First-principles data

Sc2TaNbRu4 (P4/nmm), 2 + 2 superlattice by GGA-PBEsol -> Debye temperature (elastic) 425.1 K
PdPtGeSi (Pmc2₁), periodic 1/1 multilayer by MACE-MPA-0 (machine-learned potential) -> Debye temperature (elastic) 294.1 K
Al₂SbAs (Pca2₁), periodic 2/2 multilayer by PET-OMat-S (machine-learned potential) -> Debye temperature (elastic) 319.3 K
K₂SnGeSb₂ (P3m1), periodic 1/1 multilayer by GGA-PBEsol -> Debye temperature (elastic) 193.1 K
Pd₄SiGe₃ (Pm) by PET-OMat-S (machine-learned potential) -> Debye temperature (elastic) 298.5 K
ScGaAlBP₄ (Pm), periodic 1/1 multilayer by PET-OMAD-S (machine-learned potential) -> Debye temperature (elastic) 408.5 K
NaAgIn2Se4 (I-4), 1 + 1 superlattice by PET-OMat-S+D3(BJ) (machine-learned potential) -> Debye temperature (elastic) 145.0 K
La₂PbSn₅ (Pmmm) by PET-OMat-S (machine-learned potential) -> Debye temperature (elastic) 201.6 K